1. CrF2(001) surface [P21/c, monoclinic], 11.8 Å thin film: GGA-PBE highest spin moment of any atom 3.866 Bohr magnetons
2. Zn2CdSb2P4 [P-42m]: GGA-PBE DOS within ~0.4 eV of EF 0.219 states/eV per atom
3. gray As [R-3m, rhombohedral]: PET-OMAD-S+D3(BJ) (machine-learned potential) arithmetic mean of the Voigt and Reuss shear moduli 45.38 GPa, E_VRH 112.1 GPa, elastic tensor component C11 137.8 GPa, elastic tensor component C12 49.55 GPa, elastic tensor component C13 43.60 GPa, elastic tensor component C33 96.59 GPa [measured: Young's modulus = 75.8 GPa, C11 = 130 GPa (trigonal, single crystal, 298 K), C12 = 19.7 GPa (α-As), C13 = 64.3 GPa (trigonal, single crystal, 298 K), C33 = 59.1 GPa (α-As)]
4. CdCuAl4O8 [F-43m]: SevenNet-0 (machine-learned potential) B0 180 GPa
5. Cu2Co3(001) surface [Immm, orthorhombic], 6.3 Å thin film: vdW-DF-cx workfunction 4.31 eV
6. Si2CGe [Pmn21, orthorhombic]: GGA-PBEsol DOS within ~0.4 eV of EF 0.176 states/eV per atom
7. 3R-NbS2 [R3m, rhombohedral], freestanding sheet, 5L: RPBE DOS within ~0.2 eV of EF 0.865 states/eV per atom
8. CoFeB2 [P21/m, monoclinic]: GGA-PBEsol unit-cell edge length a 3.921 Å, b-axis length 3.003 Å, c 5.182 Å, ∠(a, c) of the conventional cell 90.65 degrees